Within SevenNet-0+D3(BJ) (machine-learned potential), Sr3Ca2O5 (C2/m) is found to have a formation enthalpy of -2.97 eV/atom.
Within revPBE, Ta2O5 (Pbam, No. 55) (remark: doubtful: it includes the strain energy of another functional's geometry) is found to have a formation enthalpy of -2.68 eV/atom. As measured, Ta2O5 (β) has a formation enthalpy of -489 kcal/mol (powder, 298.15 K, combustion bomb calorimetry).
SnCN2H5Br3 (Amm2) was studied in DFT-LDA, where its formation enthalpy equals -0.67 eV/atom.
Within DFT (PBEsol), Ni3Mg2CaH9 (P-3m1, No. 164) is found to have a formation enthalpy of -0.35 eV/atom.
Within vdW-DF-cx, a sheet of γ-GaSe (R3m) (1 layer) (remark: doubtful: it includes the strain energy of another functional's geometry) is found to have a formation enthalpy of -0.53 eV/atom.
GeSiSO3 (P1, No. 1) was studied in PBE+D3(BJ) (remark: doubtful: it includes the strain energy of another functional's geometry), where its formation enthalpy equals -1.70 eV/atom.
Within DFT (PBE), Sn4S6TeSe (R3m, No. 160) is found to have a formation enthalpy of -0.32 eV/atom.
LiBC5 (Amm2, No. 38) was studied in DFT (PBE), where its formation enthalpy equals -0.24 eV/atom.
VLiO3 (C2/c, No. 15) was studied in SCAN (remark: doubtful: it includes the strain energy of another functional's geometry), where its formation enthalpy equals -2.59 eV/atom.
In5CuNi6 (Pmm2, No. 25) was studied in r2SCAN meta-GGA (remark: doubtful: it includes the strain energy of another functional's geometry), where its formation enthalpy equals -0.14 eV/atom.
BiSb3Se2S4 (Pm) was studied in DFT (PBE) (remark: doubtful: it includes the strain energy of another functional's geometry), where its formation enthalpy equals -0.26 eV/atom.
beta-Sn3N4 (P63/m, No. 176) was studied in RPBE (remark: doubtful: it includes the strain energy of another functional's geometry), where its formation enthalpy equals 0.48 eV/atom.
Sn4Sr2PbBaO12 (I4/mmm, No. 139) was studied in DFT (PBE), where its formation enthalpy equals -1.98 eV/atom.
A two-dimensional crystal of MoVTaO8 was studied in r2SCAN meta-GGA, where its formation enthalpy equals -2.36 eV/atom.
CuGaO2 (Pna21) was studied in r2SCAN meta-GGA, where its formation enthalpy equals -1.34 eV/atom.
A two-dimensional crystal of SnGeS2Se2 (Pm, No. 6) (1L nanosheet) was studied in vdW-DF-C09 (remark: doubtful: it includes the strain energy of another functional's geometry), where its formation enthalpy equals -0.26 eV/atom.